PBEsol predicts that Be2CuAlTe4 [I-42m] has a CBM effective mass of 0.38 mₑ. r2SCAN gives Li1 Nb1 Rh1 Tl1 [F-43m, no. 216] a CBM effective mass of 0.36 mₑ. r2SCAN predicts that ordered Sr0.5Ca0.5WO4 [I-4, no. 82] (remark: doubtful) has a CBM effective mass of 3.41 mₑ. LAK gives Al1 As1 S1 Si1 [P3m1, no. 156] ((0001) plane strained biaxially by +1%, remaining dimensions unchanged) a CBM effective mass of 0.59 mₑ. rev-vdW-DF2 predicts that tellurite (TeO2) (under an applied pressure of 2 GPa) has a CBM effective mass of 0.51 mₑ. PBEsol gives Bi2 Te3 [R-3c, no. 167] a CBM effective mass of 0.13 mₑ. Experiment gives Bi2 Te3 (tetradymite, R-3m) an electron mass of 0.58 m_e (density-of-states). PBEsol predicts that Bi1 O2 Sr2 Te3 Y1 [Cm, no. 8] (+1.2% (001) biaxial strain) has a CBM effective mass of 0.62 mₑ. r2SCAN gives K1 O1 [Cmce, no. 64] (uniaxial strain ∥ [100]: -0.75%) a CBM effective mass of 1.00 mₑ. r2SCAN gives AlSn2TaO6 [Fm-3m] a CBM effective mass of 0.26 mₑ. HSE06 gives MgZnO2 [I-42d] a CBM effective mass of 0.32 mₑ. HSE06+D3 gives H1 Nb1 S1 Se1 [R3m, no. 160] (uniaxially strained by -4.5% along [11-20], zero transverse strain) (remark: doubtful) a CBM effective mass of 0.57 mₑ. PBEsol predicts that Al1 B2 Ga2 P5 [R3m, no. 160] has a CBM effective mass of 0.42 mₑ.